First-principles data

Compound; System; Method; Remark; Result
the reaction CH3CH(CH3)OH* → CH3CH(CH3)O* + H* on Rh(111) precovered with 3.0 PF3 per nm²; 1.01 nm² cell; harmonic transition-state theory on optB88-vdW//rev-vdW-DF2; "the same calculation in rev-vdW-DF2 missed its lab check on clean surfaces' barriers; any barrier to entering the layer is left out; may be too fast, as any rise to the separated fragments isn't counted"; decadic logarithm of the reactive sticking coefficient at 300 °C in the absence of blocking by the layer -0.8
CH3OH* → CH2OH* + H* on Mo(110) precovered with 10.7 O/nm²; slab cell with a surface area of 1.12 nm²; harmonic transition-state theory on r²SCAN+rVV10//rev-vdW-DF2; "the same calculation in rev-vdW-DF2 missed its lab check on clean surfaces' barriers; the layer has a lower arrangement that the search missed; any barrier to entering the layer is left out"; decadic logarithm of the reactive sticking coefficient at 300 °C in the absence of blocking by the layer -3.9
reaction Ru(Me-amd)2(CO)2* → Ru(Me-amd)(CO)2* + Me-amd* on Ru(10-15) precovered with 10.6 B per nm²; 1.69 nm² cell, Me-amd: N,N'-dimethylacetamidinate; harmonic transition-state theory on optB88-vdW//rev-vdW-DF2; "the same calculation in rev-vdW-DF2 missed its lab check on clean surfaces' barriers; the surface itself rearranges; the search may have missed a lower arrangement of the layer; only an estimate, as no saddle converged; may be too fast, as any rise to the separated fragments isn't counted"; base-10 logarithm of the reactive sticking coefficient at 300 °C 0.0